At the r²SCAN+rVV10 with HSE06 band edges level, a substitutional P impurity at the Se site in BaSe₂ (space group C2/c, monoclinic) shows a (+1/0) CTL above the VBM of 0.14 eV, a (+1/0) CTL below the CBM of 1.50 eV, a (0/-1) CTL above the VBM of 1.23 eV and a (0/-1) CTL below the CBM of 0.41 eV.

According to r²SCAN with HSE06 band edges, Sr on Y's site in SrY2Si3O10 (space group P-1) (site 2i at 0.36 0.75 0.99) (remark: further charges may be stable) has a (0/-1) CTL above the VBM of 1.55 eV and a (0/-1) CTL below the CBM of 5.27 eV.

At the r²SCAN level, Al on Zn's site next to N on Te's site in ZnTe (space group F-43m) (remark: at or just beyond a band edge in HSE06) shows a (0/-1) CTL above the VBM of 1.86 eV.

At the HSE06 level, a substitutional vanadium impurity at the Cu site in Al₂Cu₂TeS₃ (space group C2, monoclinic) shows a (+1/0) CTL above the VBM of 1.60 eV, a (+1/0) CTL below the CBM of 0.78 eV, a (0/-1) CTL above the VBM of 2.06 eV and a (0/-1) CTL below the CBM of 0.32 eV.

At the r²SCAN+rVV10 with HSE06 band edges level, a substitutional F impurity at the Te site in Ga₂Cu₂Te₃S (space group C2, monoclinic) (site 2a at 0 0.73 0) shows a (+1/-1) CTL above the VBM of 0.76 eV and a (+1/-1) CTL below the CBM of 0.72 eV.

At the HSE06 level, a substitutional Si impurity at the Sb site in BiBaSbO₆ (space group P3̄1c, trigonal) shows a (0/-1) CTL above the VBM of 1.55 eV and a (0/-1) CTL below the CBM of 1.81 eV.

At the r²SCAN with HSE06 band edges level, C on N's site in Y2ScN3 (space group P-3m1) (site 2d at 1/3 2/3 0.85) shows a (+3/0) CTL above the VBM of 0.20 eV, a (+3/0) CTL below the CBM of 0.79 eV, a (0/-1) CTL above the VBM of 0.62 eV and a (0/-1) CTL below the CBM of 0.37 eV.

At the HSE06 level, interstitial Ta in AlTaO4 (space group I41md) shows a (0/-1) CTL above the VBM of 4.18 eV and a (0/-1) CTL below the CBM of 0.10 eV.